DFT results

[r2SCAN+rVV10 with HSE06 band edges] yttrium gallium sulfide (YGaS3) [Ama2], N substitutional on S (N(S)), Wyck. 4b, frac. coords. 0.25 0.28 0.23 (remark: further charges may be stable): transition level above valence band (0/-1) = 0.74 eV, transition level below conduction band (0/-1) = 2.10 eV
[r2SCAN with HSE06 band edges] Li6NBr3 [Ibca], Li self-interstitial (Li(i)): transition level above valence band (+1/0) = 3.40 eV, transition level below conduction band (+1/0) = 0.08 eV
[hybrid DFT (HSE06)] Te2O5 [P2_1], interstitial H atom (H(i)): transition level above valence band (+1/-1) = 2.22 eV, transition level below conduction band (+1/-1) = 0.95 eV
[r2SCAN with HSE06 band edges] Mg2SiSe4 [Pnma], Se on Si's site: transition level above valence band (+2/+1) = 0.14 eV, transition level below conduction band (+2/+1) = 2.93 eV, transition level above valence band (+1/0) = 0.67 eV, transition level below conduction band (+1/0) = 2.40 eV, transition level above valence band (0/-1) = 1.69 eV, transition level below conduction band (0/-1) = 1.37 eV
[hybrid DFT (HSE06)] hafnium zirconium oxide (HfZrO4) [Pc], Ta–Sr defect pair (Ta(Hf)–Sr(Hf)), ordered alloy structure (remark: some electrons of Sr_Hf–Ta_Hf(-5) may be the host's own; Sr_Hf–Ta_Hf(-5) may not be converged; Sr_Hf–Ta_Hf(-6) can rearrange into a lower defect; some electrons of Sr_Hf–Ta_Hf(-6) may be the host's own; Sr_Hf–Ta_Hf(-6) may not be converged): transition level above valence band (-5/-6) = 5.54 eV, transition level below conduction band (-5/-6) = 0.05 eV
[r2SCAN with HSE06 band edges] beryllium phosphide (BeP2) [C2/c], Se substitutional on P (Se(P)), 8f site at (0.17, 0.06, 0.92): transition level above valence band (+1/0) = 1.07 eV, transition level below conduction band (+1/0) = 0.48 eV
[r2SCAN+rVV10 with HSE06 band edges] indium aluminum antimonide (InAl2Sb3) [Cc], O substitutional on Sb (O(Sb)), Wyckoff position 4a (0.13, 0.09, 0.39) (remark: further charges may be stable): transition level above valence band (+1/-1) = 0.38 eV, transition level below conduction band (+1/-1) = 1.23 eV, transition level above valence band (-1/-3) = 1.50 eV, transition level below conduction band (-1/-3) = 0.12 eV
[hybrid DFT (HSE06)] barium tetragermanate-type BaSi4O9 [P321], Si self-interstitial (Si(i)) (remark: further charges may be stable): transition level above valence band (+4/+2) = 3.90 eV, transition level below conduction band (+4/+2) = 2.55 eV, transition level above valence band (+2/0) = 4.30 eV, transition level below conduction band (+2/0) = 2.16 eV, transition level above valence band (0/-1) = 4.98 eV, transition level below conduction band (0/-1) = 1.48 eV